First-principles data

Crystal, Case, Method, Remark, ¹¹⁵In quadrupolar coupling constant C_Q [MHz]
a-InGaO (In:Ga = 3:1), "In atom (bonded to 4 O at 2.03 to 2.09 Å), defect-free, quenched sample 8", HSE06 on r2SCAN geometries, "such values missed their lab check, which had only other elements; a learned potential made the glass", 234